Computed values

interstitial O near the interface of SiO2 on Si(110), 1.2 Å into the Si from interface 2, bonded to 2 Si at charge 0, bonded to 2 Si at charge -2
functional: HSE
remark: one site in one model; one charge is only metastable; its rebonding leaves an atom further out short of a bond; a charge may be bound only by the small cell; this method missed its lab check; includes rebonding
vertical transition level relative to the Si valence band maximum, q = -1 → 0: 0.42 eV
lattice relaxation energy following the vertical -1 → 0 transition: 3.37 eV
1D configuration coordinate offset ΔQ, charge states 0/-1: 11.5 amu^½ Å

interstitial H near the interface of HfO$_{2}$/SiO$_{2}$ on Si(110), 3.4 Å into the Si from interface 1, the upper (110) face of Si against SiO$_{2}$, bonded to 2 Si at charge +1, bonded to 1 Si at charge -1
functional: HSE
remark: one site in one model; a metastable level; this method missed its lab check; includes rebonding
vertical transition level relative to the Si valence band maximum, q = +1 → 0: 1.11 eV
lattice relaxation energy following the vertical +1 → 0 transition: 0.23 eV
vertical transition level relative to the Si valence band maximum, q = 0 → +1: 0.59 eV
lattice relaxation energy following the vertical 0 → +1 transition: 0.29 eV
1D configuration coordinate offset ΔQ, charge states +1/0: 7.4 amu^½ Å

interstitial C in the Si$_{4}$O$_{5}$N$_{2}$/Si(001) interface region, 0.7 Å into the Si from interface 2, bonded to 1 H + 3 Si at charge +2, bonded to 3 Si at charge -2
functional: HSE
remark: one site in one model; one charge is only metastable; includes a wider rearrangement of the stack; its rebonding leaves an atom further out short of a bond; not converged with the cell's size; this method missed its lab check
vertical transition level relative to the Si valence band maximum, q = -2 → -1: 0.86 eV
lattice relaxation energy following the vertical -2 → -1 transition: 0.63 eV
1D configuration coordinate offset ΔQ, charge states -1/-2: 3.7 amu^½ Å